Calculated properties

r2SCAN predicts that BaAl2Si2O8 (P21/c) (at 300 K) has a frequency ω at which the normalized cumulative κ$_L$ of 100 nm grains reaches 50% of 61 1/cm and a frequency ω at which the normalized cumulative κ$_L$ of 100 nm grains reaches 90% of 349 1/cm. r2SCAN+U predicts that La$_2$MnO$_6$ (#15) (temperature: 600 K) has a frequency ω at which the normalized cumulative κ$_L$ of 100 nm grains reaches 50% of 61 1/cm and a frequency ω at which the normalized cumulative κ$_L$ of 100 nm grains reaches 90% of 341 1/cm. r2SCAN predicts that alpha-S$_3$Sm$_2$ (temperature: 300 K) has a frequency ω at which the normalized cumulative κ$_L$ of 100 nm grains reaches 50% of 63 1/cm and a frequency ω at which the normalized cumulative κ$_L$ of 100 nm grains reaches 90% of 136 1/cm. r2SCAN predicts that Li2BaMg(PO4)2 (P-3) (at 300 K) has a frequency ω at which the normalized cumulative κ$_L$ of 100 nm grains reaches 50% of 69 1/cm and a frequency ω at which the normalized cumulative κ$_L$ of 100 nm grains reaches 90% of 282 1/cm. r2SCAN gives BaLu$_2$O$_4$ (#227) (temperature: 300 K) a frequency ω at which the normalized cumulative κ$_L$ of 100 nm grains reaches 50% of 55 1/cm and a frequency ω at which the normalized cumulative κ$_L$ of 100 nm grains reaches 90% of 149 1/cm. r2SCAN+U+rVV10 gives Rb3W2Cl9 (P63/mmc) (at 300 K) a frequency ω at which the normalized cumulative κ$_L$ of 100 nm grains reaches 50% of 27 1/cm and a frequency ω at which the normalized cumulative κ$_L$ of 100 nm grains reaches 90% of 64 1/cm. r2SCAN+rVV10 predicts that WMoSe2S2 (P3m1) (at 600 K) has a frequency ω at which the normalized cumulative κ$_L$ of 100 nm grains reaches 50% of 101 1/cm and a frequency ω at which the normalized cumulative κ$_L$ of 100 nm grains reaches 90% of 155 1/cm. r2SCAN gives Ho(TeO3)Cl (Pnma) (at 300 K) a frequency ω at which the normalized cumulative κ$_L$ of 100 nm grains reaches 50% of 43 1/cm and a frequency ω at which the normalized cumulative κ$_L$ of 100 nm grains reaches 90% of 182 1/cm. r2SCAN predicts that AgIn$_5$O$_8$ (#216) (temperature: 600 K) has a frequency ω at which the normalized cumulative κ$_L$ of 100 nm grains reaches 50% of 101 1/cm and a frequency ω at which the normalized cumulative κ$_L$ of 100 nm grains reaches 90% of 313 1/cm. r2SCAN predicts that AuLaSn (#216) (temperature: 300 K) has a frequency ω at which the normalized cumulative κ$_L$ of 100 nm grains reaches 50% of 43 1/cm and a frequency ω at which the normalized cumulative κ$_L$ of 100 nm grains reaches 90% of 132 1/cm. r2SCAN gives CaO$_3$Tc (#62) (temperature: 300 K) a frequency ω at which the normalized cumulative κ$_L$ of 100 nm grains reaches 50% of 107 1/cm and a frequency ω at which the normalized cumulative κ$_L$ of 100 nm grains reaches 90% of 319 1/cm. r2SCAN predicts that BaCeN$_2$ (#194) (temperature: 300 K) has a frequency ω at which the normalized cumulative κ$_L$ of 100 nm grains reaches 50% of 81 1/cm and a frequency ω at which the normalized cumulative κ$_L$ of 100 nm grains reaches 90% of 245 1/cm. r2SCAN gives HfNd$_2$S$_5$ (#62) (temperature: 300 K) a frequency ω at which the normalized cumulative κ$_L$ of 100 nm grains reaches 50% of 54 1/cm and a frequency ω at which the normalized cumulative κ$_L$ of 100 nm grains reaches 90% of 133 1/cm. r2SCAN gives monazite-type LaAsO4 (P21/c) (at 300 K) a frequency ω at which the normalized cumulative κ$_L$ of 100 nm grains reaches 50% of 64 1/cm and a frequency ω at which the normalized cumulative κ$_L$ of 100 nm grains reaches 90% of 354 1/cm. r2SCAN+rVV10 gives KTbGeS<sub>4</sub> (P2<sub>1</sub>) (at 600 K) a frequency ω at which the normalized cumulative κ$_L$ of 100 nm grains reaches 50% of 35 1/cm and a frequency ω at which the normalized cumulative κ$_L$ of 100 nm grains reaches 90% of 132 1/cm. r2SCAN gives La$_2$OS$_2$ (#36) (temperature: 600 K) a frequency ω at which the normalized cumulative κ$_L$ of 100 nm grains reaches 50% of 52 1/cm and a frequency ω at which the normalized cumulative κ$_L$ of 100 nm grains reaches 90% of 207 1/cm. r2SCAN+U gives Al$_3$CoO$_6$ (#146) (temperature: 300 K) a frequency ω at which the normalized cumulative κ$_L$ of 100 nm grains reaches 50% of 192 1/cm and a frequency ω at which the normalized cumulative κ$_L$ of 100 nm grains reaches 90% of 389 1/cm. r2SCAN gives YP5 (P21/m) (at 300 K) a frequency ω at which the normalized cumulative κ$_L$ of 100 nm grains reaches 50% of 89 1/cm and a frequency ω at which the normalized cumulative κ$_L$ of 100 nm grains reaches 90% of 172 1/cm. r2SCAN gives orthorhombic κ-Ga$_2$O$_3$ (temperature: 300 K) a frequency ω at which the normalized cumulative κ$_L$ of 100 nm grains reaches 50% of 67 1/cm and a frequency ω at which the normalized cumulative κ$_L$ of 100 nm grains reaches 90% of 257 1/cm. r2SCAN gives Li$_5$N$_4$Re (#59) (temperature: 600 K) a frequency ω at which the normalized cumulative κ$_L$ of 100 nm grains reaches 50% of 75 1/cm and a frequency ω at which the normalized cumulative κ$_L$ of 100 nm grains reaches 90% of 277 1/cm. r2SCAN+U gives alpha-FeSO4 (Cmcm) (at 600 K) a frequency ω at which the normalized cumulative κ$_L$ of 100 nm grains reaches 50% of 94 1/cm and a frequency ω at which the normalized cumulative κ$_L$ of 100 nm grains reaches 90% of 231 1/cm. r2SCAN gives Al11O15N (P1) (at 300 K) a frequency ω at which the normalized cumulative κ$_L$ of 100 nm grains reaches 50% of 151 1/cm and a frequency ω at which the normalized cumulative κ$_L$ of 100 nm grains reaches 90% of 319 1/cm. r2SCAN gives CrInSe$_4$Zn (#74) (temperature: 300 K) a frequency ω at which the normalized cumulative κ$_L$ of 100 nm grains reaches 50% of 46 1/cm and a frequency ω at which the normalized cumulative κ$_L$ of 100 nm grains reaches 90% of 142 1/cm. r2SCAN predicts that CuRhAsO6 (P-31c) (at 300 K) has a frequency ω at which the normalized cumulative κ$_L$ of 100 nm grains reaches 50% of 100 1/cm and a frequency ω at which the normalized cumulative κ$_L$ of 100 nm grains reaches 90% of 260 1/cm.